Computed values

r2SCAN ΔSCF on r2SCAN+rVV10 geometries run on Ir(111)-(2×2) with 0.25 ML of O in fcc sites, Cl atom (bonded to 3 Ir of the surface) of reacted MoOCl4 (split into Cl3MoO (on Ir and O) and Cl (on Ir)), adsorbed at a surface density of 0.98 × 10¹⁴ per cm² (remark: not checked against measurements; other products may be lower) finished: Cl 2p3/2 BE shift (after adding the work function of the surface without adsorbates, reference: Cl attached to Mo in MoOCl4 vapor) = -1.57 eV, Cl 2p3/2 BE shift, initial-state part (adsorbate-free surface WF added, reference: Cl bonded to Mo in gas-phase MoOCl4) = 1.28 eV, electronic relaxation part of the work-function-corrected chlorine 2p3/2 XPS shift vs. Cl attached to Mo in MoOCl4 vapour (Φ of the adsorbate-free surface added) = -2.85 eV
HSE06 ΔSCF on r2SCAN+rVV10 geometries run on surface-hydroxylated m-ZrO2(-111) (4.5 OH_br/nm²), Cl atom (in Cl2Hf; bonded to Hf, and to Zr of the surface) of the adsorbed product of the step O-H* + O-HfCl3* → (O)2HfCl2* + HCl (earlier: HfCl4 binds at O-H and loses Cl as HCl), adsorbed at a surface density of 0.75 × 10¹⁴ per cm² (remark: not checked against measurements; the product may have lower forms) finished: Cl 2p3/2 XPS chemical shift referenced to the Cl atom bonded to Hf in the free HfCl4 molecule = -2.96 eV
PBEsol ΔSCF on r2SCAN+rVV10 geometries run on clean TiN(100), Cl atom (bonded to Hf, and to Ti of the surface; one of 2 alike) of intact adsorbed HfCp2Cl2, adsorbed at a surface density of 0.86 × 10¹⁴ per cm² (remark: not checked against measurements) finished: core-level Cl 2p3/2 binding-energy shift (relative to Cl bonded to Hf in gaseous HfCp2Cl2, after adding the adsorbate-free surface's work function) = -1.90 eV
PBEsol ΔSCF on r2SCAN+rVV10 geometries run on clean CoSi2(111) surface with Si–Co–Si trilayer termination, Cl atom (bonded to W, and to Co and Si of the surface) of intact adsorbed WOCl4, adsorbed at a surface density of 0.91 × 10¹⁴ per cm² (remark: not checked against measurements; partly dissociated, with a bond stretched by over 18%; at best metastable, as a reacted form is lower) finished: Cl 2p3/2 BE shift (after adding the work function of the surface without adsorbates, reference: Cl attached to W in WOCl4 vapor) = -2.22 eV
PBEsol ΔSCF on r2SCAN+rVV10 geometries run on hydroxylated m-HfO2(-111) slab with 2.3 singly coordinated and 2.3 bridge-bonded OH groups per nm² of surface, Cl atom (in Cl4W; bonded to W) of the adsorbed product of the step O-H* + WCl5 → O-WCl4* + HCl, adsorbed at a surface density of 0.76 × 10¹⁴ per cm² (remark: not checked against measurements; the product may have lower forms) finished: Cl 2p3/2 XPS chemical shift referenced to the Cl atom bonded to H in the free HCl molecule = -3.90 eV
PBEsol ΔSCF on r2SCAN+rVV10 geometries run on clean β-Si3N4(0001) slab, Cl atom (bonded to Si, and to Si of the surface; Cl-Si 2.34 Å, Cl-surface Si 2.24 Å) of intact adsorbed SiHCl3, adsorbed at a surface density of 0.67 × 10¹⁴ per cm² (remark: not checked against measurements; the surface is metastable, as it has a lower form; at best metastable, as a reacted form is lower) finished: Cl 2p3/2 XPS chemical shift referenced to the Cl atom bonded to Si in the free SiHCl3 molecule = -0.63 eV
HSE06 ΔSCF on r2SCAN+rVV10 geometries run on amorphous Ta2O5 with 4.7 OH groups/nm², Cl atom (bonded to Ta of the surface) of reacted SiH2Cl2 (split into ClH2Si (on O) and Cl (on Ta)), adsorbed at a surface density of 0.79 × 10¹⁴ per cm² (remark: not checked against measurements; one small patch, and a learned potential made the glass; the surface is metastable, as it has a lower form; other products may be lower) finished: Cl 2p3/2 XPS chemical shift referenced to the Cl atom bonded to Si in the free SiH2Cl2 molecule = -3.80 eV
r2SCAN ΔSCF on r2SCAN+rVV10 geometries run on clean W(110), Cl atom (bonded to Al, and to W of the surface; one of 2 alike) of intact adsorbed AlCl3, adsorbed at a surface density of 0.88 × 10¹⁴ per cm² (remark: not checked against measurements; at best metastable, as a reacted form is lower) finished: Cl 2p3/2 BE shift (after adding the work function of the surface without adsorbates, reference: Cl attached to Al in AlCl3 vapor) = -2.53 eV, Cl 2p3/2 BE shift, initial-state part (adsorbate-free surface WF added, reference: Cl bonded to Al in gas-phase AlCl3) = 0.51 eV, electronic relaxation part of the work-function-corrected chlorine 2p3/2 XPS shift vs. Cl attached to Al in AlCl3 vapour (Φ of the adsorbate-free surface added) = -3.04 eV
r2SCAN ΔSCF on r2SCAN+rVV10 geometries run on pristine anatase TiO2(101), Cl atom (in ClH2Si; bonded to Si, and to Ti of the surface) of reacted SiH2Cl2 (split into ClH2Si (on O and Ti) and Cl (on Ti)), adsorbed at a surface density of 0.86 × 10¹⁴ per cm² (remark: not checked against measurements; other products may be lower) finished: Cl 2p3/2 XPS chemical shift referenced to the Cl atom bonded to Si in the free SiH2Cl2 molecule = -1.45 eV, Cl 2p3/2 CLS in the initial-state approximation, relative to Cl bonded to Si in isolated SiH2Cl2 molecules = 0.12 eV, Cl 2p3/2 BE shift due to final-state effects, referenced to Cl bound to Si in SiH2Cl2 vapor = -1.57 eV
r2SCAN ΔSCF on r2SCAN+rVV10 geometries run on bare α-Al2O3(0001), Cl atom (bonded to Nb, and to Al of the surface; one of 3 alike) of intact adsorbed NbCl5, coverage 0.73 per nm² (remark: not checked against measurements; at best metastable, as a reacted form is lower) finished: core-level Cl 2p3/2 binding-energy shift relative to Cl bonded to Nb in gaseous NbCl5, a mean over 5 such atoms = -1.19 eV, initial-state contribution to the Cl 2p3/2 core-level shift relative to Cl bonded to Nb in gaseous NbCl5, a mean over 5 such atoms = -0.51 eV, final-state component of the Cl 2p3/2 core-level shift (CLS) vs. Cl bonded to Nb in gas-phase NbCl5, mean of 5 such atoms = -0.68 eV
PBEsol ΔSCF on r2SCAN+rVV10 geometries run on clean In0.5Ga0.5As(110), Cl atom (bonded to Ga of the surface) of reacted SiH2Cl2 (split into ClH2Si (on As) and Cl (on Ga)), adsorbed at a surface density of 0.69 × 10¹⁴ per cm² (remark: not checked against measurements; the alloy is an ordered stand-in; other products may be lower) finished: Cl 2p3/2 XPS chemical shift referenced to the Cl atom bonded to Si in the free SiH2Cl2 molecule = -3.64 eV
r2SCAN ΔSCF on r2SCAN+rVV10 geometries run on amorphous SiO2 with 4.1 OH groups/nm², Cl atom (bonded to Nb; Cl-Nb 2.26 Å) of intact adsorbed NbCl5, adsorbed at a surface density of 0.69 × 10¹⁴ per cm² (remark: not checked against measurements; one small patch, and a learned potential made the glass; the surface is metastable, as it has a lower form) finished: core-level Cl 2p3/2 binding-energy shift relative to Cl bonded to Nb in gaseous NbCl5, a mean over 5 such atoms = -0.78 eV, initial-state contribution to the Cl 2p3/2 core-level shift relative to Cl bonded to Nb in gaseous NbCl5, a mean over 5 such atoms = -0.14 eV, final-state component of the Cl 2p3/2 core-level shift (CLS) vs. Cl bonded to Nb in gas-phase NbCl5, mean of 5 such atoms = -0.64 eV